First-principles data

CdBeTe2 (space group I-42d); AMSET without the carriers' screening of phonons (r²SCAN's bands fitted to HSE06's, with spin-orbit coupling); Seebeck coefficient calculated with AMSET at 900 K and an electron concentration of 10¹⁹ cm⁻³: -434 μV K⁻¹; electron POP scattering rate at 900 K (undoped crystal): 163.2 per ps; ratio of POP to total scattering rate for electrons in the pristine crystal at T = 900 K: 87 %; electron conductivity σn at 900 K (10¹⁹ electrons/cm³, AMSET): 32 S/cm
CuNiF6 (space group R-3, #148); r²SCAN+U; maximum zone-center phonon frequency without the nonanalytic correction: 583 cm-1; fraction of the total IR intensity in the strongest line: 30 %; integrated molar absorption coefficient of the strongest IR line: 822 km/mol per formula unit; total IR intensity per unit volume: 31.94 km/mol per Å³